Simulation summary

Y on Mo's site in 2H-MoTe2 (space group P63/mmc) was studied in DD-RSH-CAM (remark: this charge state isn't settled), where its shortest Y–Te separation, defect charge 0 equals 2.92 Å, its distance of the Y atom from the lattice site, charge 0 equals 0.01 Å, its shortest Y–Te separation, defect charge -1 equals 2.91 Å, its distance of the Y atom from the lattice site, charge -1 equals 0.05 Å, its shortest Y–Te separation, defect charge -2 equals 2.91 Å and its distance of the Y atom from the lattice site, charge -2 equals 0.05 Å.
Within r2SCAN+rVV10, Y on As's site in α-As2Te3 (space group C2/m) (on the 4i site with 3 Te neighbours at a mean 2.67 Å) is found to have a shortest Y–Te separation, defect charge 0 of 3.03 Å and a distance of the Y atom from the lattice site, charge 0 of 0.85 Å.